Computed values

formula & space group & system & theory & remark & result \\
\hline
Zn3SSeTe & P3m1 & - & GGA-PBE & - & hole eff. mass (directional harmonic avg.) 0.215 mₑ; Hill shear modulus 26.67 GPa; VRH-averaged elastic modulus E 68.84 GPa; c$_{11}$ 95.56 GPa; c$_{12}$ 35.72 GPa \\
Sb2S3 & R-3m & sheet, 1 layer & PBE+D3(BJ) & - & ΔE$_{f}$ -0.29 eV/atom \\
ZrSiC$_{2}$ & #186 & (11-20) slab, film thickness 4.9 Å & GGA-PBEsol & doubtful: the cells may differ in a second way, such as a distortion that only some of them made, so their differences needn't come from the stated change & surface energy per unit area 1.62 J/m2 \\
PbSnTe$_{3}$ & #160 & - & PET-OMAD-S (machine-learned potential) & - & V/N 31.3 Å³ per atom \\
ordered Sn$_{0.5}$Si$_{0.5}$O$_{2}$ & #65 & - & GGA-PBEsol & - & lattice constant a 6.278 Å; b-axis lattice constant 6.437 Å; c lattice constant 2.957 Å \\
Fe2CoNi3B6 & Amm2 & Cu substituting for Ni (site 2 of 2), 1 in 6 & r²SCAN & - & average DOS within approximately ±0.4 eV of the Fermi level 0.311 states/eV per atom; electron spin polarization in an energy window around E$_{F}$ -8.25 %; total spin magnetic moment of the cell 7.284 Bohr magnetons; highest spin moment of any atom 1.710 Bohr magnetons \\
NiCuAl$_{3}$ & #156 & - & SevenNet-l3i5 (machine-learned potential) & - & V/N 14.3 Å³ per atom \\
Ta$_{2}$Nb$_{3}$CN$_{4}$ & #8 & neutral vacancy on the Nb sublattice (next to 3 C and 3 N), supercell of 30 atoms & GGA-PBEsol & - & mean radial displacement of the defect's first coordination shell (positive outward) 0.132 Å; maximum host-atom displacement 0.144 Å \\